- tetragonal CaCo₂SiSb in No. 107: optB88-vdW (remark: doubtful: it includes the strain energy of another functional's geometry) formation enthalpy -0.48 eV/atom
- ZrNbGaC in P-6m2: r²SCAN-L formation enthalpy -0.71 eV/atom
- orthorhombic ZnCd₄SeTe₄ in No. 44: PET-OMat-S (machine-learned potential) formation enthalpy -0.48 eV/atom
- trigonal Ba₂MgAu in No. 156: PBEsol formation enthalpy -0.32 eV/atom
- rhombohedral CdGaBiTe in No. 160: r2SCAN formation enthalpy -0.27 eV/atom
- Zr3In in Pm-3n: PBEsol formation enthalpy -0.28 eV/atom
- monoclinic Mn₆SSe₂Te₃ in No. 6: r²SCAN+rVV10 (remark: not the ground state) formation enthalpy -0.71 eV/atom
- tetragonal TaPt₂ in No. 139: WC formation enthalpy -0.76 eV/atom
- rhombohedral SrMgAg₂ in No. 166: BLYP formation enthalpy -0.40 eV/atom
- Li3PS4 in I-43m: PBEsol formation enthalpy -0.92 eV/atom
- K3Y2LuTe6 in C2/m: r²SCAN+rVV10 formation enthalpy -1.64 eV/atom
- orthorhombic BiSbSe₃ in No. 31: r²SCAN+rVV10 formation enthalpy -0.35 eV/atom
- monoclinic In₂B₂O₄SeS in No. 8: LDA (remark: doubtful: it includes the strain energy of another functional's geometry) formation enthalpy -1.78 eV/atom
- LiCdInSe3 in Cm: PBEsol formation enthalpy -0.74 eV/atom
- tetragonal Cs₂CdO₂ in No. 139: r2SCAN formation enthalpy -1.21 eV/atom
- ScSb3Ga4O12 in P2: MACE-MPA-0+D3(BJ) (machine-learned potential) formation enthalpy -2.03 eV/atom
- In2Ga4SbP5 in Cm: PBEsol formation enthalpy -0.24 eV/atom
- Ti2TaC3 in P-3m1: PET-OMat-S (machine-learned potential) formation enthalpy -0.84 eV/atom
- monoclinic PdSnSe₃ in No. 12: optB88-vdW formation enthalpy -0.27 eV/atom
- orthorhombic TiRh₅ in No. 65: r2SCAN formation enthalpy -0.44 eV/atom
- tetragonal ZnIn₂ in No. 140: r2SCAN formation enthalpy 0.03 eV/atom
- cubic ZrAuAl in No. 216: PBEsol formation enthalpy -0.59 eV/atom
- orthorhombic W₂CuNi in No. 25: SevenNet-l3i5 (machine-learned potential) formation enthalpy 0.21 eV/atom
- monoclinic Sb₃AsS₂Se₄ in No. 8: MACE-MPA-0+D3(BJ) (machine-learned potential) formation enthalpy -0.27 eV/atom